Simulation summary

Formula, Symmetry, Case, Theory, Remark, Result
inverse Heusler Mn2RuSi, F-43m, "(110) surface, 8.1 Å film", DFT (PBE), doubtful, magnetic moment 0.89 μB per atom
Ti₈CN₇, Cmmm, "phosphorus dopant on a nitrogen site (site 1 of 3), x_P = 7.14%", DFT (PBE), -, density of states within about 0.4 eV of the Fermi level 0.416 states/eV per atom
AlGa₂As₃, Imm2, "tin dopant on a gallium site, on 1 of 10 sublattice sites", DFT (PBE), -, lattice constant a 4.101 Å; lattice constant b 12.27 Å; lattice constant c 5.785 Å; mean distance from the doped site to its 4 nearest neighbours 2.676 Å; change in volume per atom 2.688 %
CdSnAs₂, R3̄m, "(112̄0) slab, 6.0 Å thick film", DFT (PBEsol), -, work function 4.21 eV
C₂Si, P3m1, "(112̄0) slab, 8.8 Å thick film", r2SCAN meta-GGA, -, ionization energy 4.99 eV
Sb₂S₃, -, 2D sheet, HSE06+D3(BJ), -, electron affinity 4.09 eV
CuAu-type NaBi, -, "cadmium dopant on a bismuth site, on 1 of 16 sublattice sites", LAK, -, density of states within about 0.4 eV of the Fermi level 0.352 states/eV per atom
Cd₃SSe₂, P3̄m1, -, DFT (PBEsol), -, lattice constant a 3.928 Å; lattice constant c 9.643 Å; density 6.793 g/cm³; mean distance to the nearest neighbour 2.768 Å; shortest distance between two atoms 2.732 Å
Cd₃ZnS₂Se₂, Cm, -, DFT-LDA, -, computed band gap 0.93 eV
TiNb2TaC4, P2/m, "Hf substituting for Ta, 1 in 4", r2SCAN meta-GGA, -, density of states within about 0.4 eV of the Fermi level 0.318 states/eV per atom
TiGe, P6₃/mmc, "(0001) slab, 15.2 Å thick film", DFT (PBEsol), -, work function 4.65 eV
ordered CdS₀.₅Te₀.₅, P3m1, -, DFT (PBE), -, lattice constant a 4.431 Å; lattice constant c 7.272 Å; density 5.162 g/cm³; mean distance to the nearest neighbour 2.645 Å; mean distance from Te to its 4 nearest neighbours 2.817 Å